Simulation summary

compound & case & theory & remark & infrared intensity (per cell, field normal to the surface) [km/mol] \\
\hline
Si(100)-(2×1)-H phase with all dimers doubly occupied as H–Si–Si–H & band of the Si-H stretch of SiH bonded to three Si (8 modes per cell), 1.2 nm² cell & r²SCAN+rVV10 & not checked against measurements; this method's intensities are noisy on Si and Ge, and weak ones by twofold or more & 150 \\
α-cristobalite SiO2(101) with 4.9 single silanols per nm² & band of the antisymmetric Hf-Cl stretch of Cl bonded to Hf (one mode per cell) at the reacting site before the step O-HfCl3* + H2S → O-HfCl2(SH)* + HCl (earlier: HfCl4 binds at O-H and loses Cl as HCl), 1.6 nm² cell & PBEsol & not checked against measurements; less sure, as it couples to atoms that were held & 5.2 \\